DFT results

Formula  Symmetry  Case  Theory  Result
zinc blende Si0.5Sn0.5  -  +1.5% biaxial strain in the (111) plane  SCAN0  calculated E_gap 1.53 eV
Ge2Sn3C3  Pm  -0.75% uniaxial strain along [100]  rVV10  density of states within about 0.2 eV of the Fermi energy 0.059 states/eV per atom